{"formula": "Pt3Ag5", "sg": "Cmmm, No. 65", "xc": "DFT (r2SCAN)", "DOS near E_F (about ±0.4 eV) [states/eV per atom]": 0.450, "polycrystalline shear modulus in the Voigt-Reuss-Hill approximation [GPa]": 38.75, "aggregate Young's modulus Y (VRH) [GPa]": 107.1, "Poisson's ratio (Voigt–Reuss–Hill average)": 0.382, "longitudinal sound speed in the polycrystalline material [km s⁻¹]": 3.775, "v_t (polycrystal) [km s⁻¹]": 1.650}
{"formula": "Mo3Al8", "sg": "C2/m, No. 12", "xc": "DFT (r2SCAN)", "DOS near E_F (about ±0.4 eV) [states/eV per atom]": 0.168}
{"formula": "InGa2P3", "sg": "C2/m", "case": "(100) surface, 11.9 Å film", "xc": "DFT (LDA)", "E_vac − E_VBM [eV]": 4.7}
{"formula": "Ti6Ni3AgAl2", "sg": "I4mm, No. 107", "xc": "GAM", "remark": "doubtful: it includes the strain energy of another functional's geometry", "E_f [eV atom⁻¹]": -0.2}
{"formula": "Sr4Ag2Cu2BiAs3", "sg": "Imm2, No. 44", "xc": "DFT-PBEsol", "E_f [eV atom⁻¹]": -0.7}
{"formula": "BaCdBiF", "sg": "P4/nmm", "case": "(100) surface, 4.6 Å film", "xc": "DFT (r2SCAN)", "E_vac − E_VBM [eV]": 3.4}
{"formula": "HfTa2MoC4", "sg": "I-4m2, No. 119", "xc": "DFT (LDA)", "remark": "doubtful: it includes the strain energy of another functional's geometry", "E_f [eV atom⁻¹]": -0.6}
{"formula": "Sc4Ru3Fe", "sg": "I4/mmm, No. 139", "case": "(100) surface plane, 6.7 Å film", "xc": "DFT (r2SCAN)", "DOS near E_F (about ±0.2 eV) [states/eV per atom]": 0.741, "DOS spin polarization near E_F [%]": -27.39, "largest atomic spin magnetic moment [μ_B]": 3.119}
{"formula": "HfSiC2", "sg": "P3m1, No. 156", "case": "neutral silicon-on-hafnium antisite defect (Si_Hf) (site 3 of 4), 48-atom cell, from the pure elements", "xc": "DFT-PBEsol", "E_f [eV]": 0.5}
{"formula": "LaAgZn2", "sg": "Fm-3m", "case": "(110) surface, 7.2 Å film", "xc": "TM", "DOS near E_F (about ±0.2 eV) [states/eV per atom]": 0.871}
{"formula": "ZrRuSi", "sg": "Cc, No. 9", "case": "neutral silicon monovacancy (V_Si) (next to 6 Ru and 3 Zr), 36-atom cell, from the pure elements", "xc": "hybrid DFT (HSE06)", "remark": "doubtful: it includes the strain energy of another functional's geometry", "E_f [eV]": 3.6}
{"formula": "ordered Mg0.4Cd0.4Zn0.2Te", "sg": "I-4m2, No. 119", "case": "indium incorporated on the cadmium sublattice (In_Cd), 10% In", "xc": "hybrid DFT (HSE06)", "remark": "doubtful: the k-mesh, or the interpolation on it, may be too coarse", "calculated maximum gap around the Fermi energy [eV]": 1.607, "total spin moment m_s of the cell [μ_B]": 1, "largest atomic spin magnetic moment [μ_B]": 0.162}
{"formula": "ScPt3Al2", "sg": "P63/mmc, No. 194", "case": "(10-10) surface plane, 7.4 Å film", "xc": "HSE12s", "work function Φ [eV]": 4.5}
{"formula": "Sc3NbO", "sg": "Pm-3m", "case": "neutral O vacancy, 40-atom cell", "xc": "DFT (r2SCAN)", "average nearest-neighbor outward relaxation at the defect site [Å]": 0.087, "largest host-atom relaxation distance [Å]": 0.087}
{"formula": "Rb2WClI4Br", "sg": "I4mm, No. 107", "xc": "PET-MAD-S 1.6 (machine-learned potential)", "remark": "doubtful: the cell and its end members may not have kept one structure", "alloy formation enthalpy from the I4mm parent compounds Rb2WClBr5 and Rb2WClI5 [meV per atom]": -7.652}
{"formula": "ordered Hg0.2Zn0.8S0.6Se0.4", "sg": "Imm2, No. 44", "case": "(100) surface plane, 7.9 Å film", "xc": "DFT (r2SCAN)", "surface energy [J/m²]": 0.4}
{"formula": "Au4AgSn", "case": "(010) film, about 13 Å thick (on the ordered crystal's own axes), with Pd for the outermost Au", "xc": "hybrid DFT (HSE06)", "calculated VBM–CBM gap [eV]": 0.0}
{"formula": "pyrochlore manganese pyroantimonate", "case": "neutral antimony-on-manganese antisite defect (Sb_Mn), 44-atom cell", "xc": "hybrid DFT (HSE06)", "remark": "not the ground state", "total spin moment m_s of the cell [μ_B]": 34.98, "largest atomic spin magnetic moment [μ_B]": 4.520}
{"formula": "YAsS4", "sg": "P-1", "case": "sheet, 2 layers", "xc": "HLE17", "E_vac − E_VBM [eV]": 8.1}
{"formula": "cobalt dioxide", "case": "nickel incorporated on the cobalt sublattice (Ni_Co) in a sheet, 1 in 12", "xc": "BEEF-vdW", "work function Φ [eV]": 8.1}
{"formula": "La3NbO7", "sg": "Cmcm", "case": "neutral Nb vacancy, 44-atom cell, from the pure elements", "xc": "DFT (r2SCAN)", "E_f [eV]": 17.5}
{"formula": "Ta2VO6", "sg": "P42/mnm", "xc": "HSE12", "remark": "not the ground state", "calculated maximum gap around the Fermi energy [eV]": 2.050, "calculated energy gap between occupied and unoccupied states [eV]": 2.050, "largest atomic spin magnetic moment [μ_B]": 2.375}
{"formula": "La2FeZnC", "sg": "P4/mmm, No. 123", "xc": "DFT (r2SCAN)", "DOS near E_F (about ±0.4 eV) [states/eV per atom]": 0.620}
{"formula": "Nb2PdS4", "sg": "P-1, No. 2", "xc": "DFT-PBEsol", "DOS near E_F (about ±0.4 eV) [states/eV per atom]": 0.531}
{"formula": "Bi2STeI2", "case": "neutral sulfur-on-tellurium antisite defect (S_Te) in a sheet, 36-atom cell", "xc": "DFT-PBEsol", "remark": "doubtful", "electron affinity [eV]": 4.7}
{"formula": "ordered Sn0.25Ge0.75Se0.125Te0.875", "sg": "P1, No. 1", "case": "neutral germanium monovacancy (V_Ge) (site 3 of 6), 32-atom cell, from the pure elements", "xc": "optPBE-vdW", "remark": "doubtful: it includes the strain energy of another functional's geometry", "E_f [eV]": 0.1}
{"formula": "Sb6S4Te5", "sg": "Cm, No. 8", "xc": "r2SCAN+D3(BJ)", "remark": "doubtful: the result may have an error that comes from the set-up or the analysis", "hole effective mass m_h* harmonically averaged over directions [mₑ]": 0.237}
{"formula": "YNi4Zn8", "sg": "C2/m, No. 12", "xc": "r2SCAN+rVV10", "DOS near E_F (about ±0.4 eV) [states/eV per atom]": 0.495}
{"formula": "MgZr6Bi2", "sg": "P-62m, No. 189", "xc": "DFT (r2SCAN)", "DOS near E_F (about ±0.2 eV) [states/eV per atom]": 0.608}
{"formula": "InSiTe3", "case": "Ge substituting for In in a sheet, 1 in 6", "xc": "DFT (r2SCAN)", "cell parameter a [Å]": 7.095, "distance between the outermost atomic planes [Å]": 3.796, "average bond length at the dopant site (6 nearest neighbors) [Å]": 2.967, "change in the in-plane area per atom [%]": -0.657}
{"formula": "Ca3Pd8Au", "sg": "Cm, No. 8", "case": "neutral palladium monovacancy (V_Pd) (site 1 of 4), 36-atom cell", "xc": "DFT-PBEsol", "DOS near E_F (about ±0.4 eV) [states/eV per atom]": 0.574}
{"formula": "ordered Cs0.5K0.5ZnAs", "sg": "P-3m1, No. 164", "case": "(11-20) surface plane, 4.2 Å film", "xc": "PET-MAD-S 1.6 (machine-learned potential)", "surface energy [J/m²]": 0.4}